First-principles data

orthorhombic Y3Sc2Cu3 (space group Immm) by r2SCAN -> interband part of Im ε(ω) at a photon energy of 3 eV 7.7, interband part of Im ε(ω) at a photon energy of 5 eV 7.3
trigonal Ba3Mn2ScO9 (space group P-3m1) by r²SCAN+U -> number of 5p electrons per barium atom in filled states 5.9, barycentre of the filled part of the Ba 5p band referenced to the Fermi energy -9.94 eV, number of 3d electrons per manganese atom in filled states 4.8, barycentre of the filled part of the Mn 3d band referenced to the Fermi energy -3.76 eV, number of 3d electrons per scandium atom in filled states 1.3, barycentre of the filled part of the Sc 3d band referenced to the Fermi energy -2.67 eV
trigonal Ba3Ho2WO9 (space group P-3m1) by r2SCAN -> formation energy per atom -3.30 eV atom⁻¹
tetragonal MnPd7As2Te2 (space group I4/mmm) by r2SCAN -> formation energy per atom -0.38 eV atom⁻¹